Simulation summary

1. Ti2N2F (C2/c): r2SCAN magnetization M 0.00 μB per atom
2. Zn₂Cu₅Ni (I4/mmm, #139): r2SCAN magnetization M 0.00 μB per atom
3. V₂TiO₇ (Pa3̄, #205): r2SCAN magnetization M 0.00 μB per atom
4. Mg₃SbAs (P3m1, #156): r2SCAN+rVV10 magnetization M 0.00 μB per atom
5. Ge₂Te₃ (P1, #1): r2SCAN+rVV10 magnetization M 0.00 μB per atom
6. NbTi₄N₄ (I4/m, #87): r2SCAN magnetization M 0.00 μB per atom
7. Ir₈Bi₃Sb₅Se₆S₂ (P1, #1): r2SCAN magnetization M 0.00 μB per atom
8. Fe₂Ca₃O₇ (P2₁, #4): r2SCAN (remark: the magnetic order is undecided) magnetization M 0.00 μB per atom
9. TiZr₆N₆H₂ (R3̄m, #166): r2SCAN magnetization M 0.00 μB per atom
10. InScSe₂ (R3̄m, #166): r2SCAN+rVV10 magnetization M 0.00 μB per atom
11. BiInO3 (Pna21): r2SCAN magnetization M 0.00 μB per atom
12. Be₃As₂ (beryllium arsenide) (P1̄, #2): r2SCAN magnetization M 0.00 μB per atom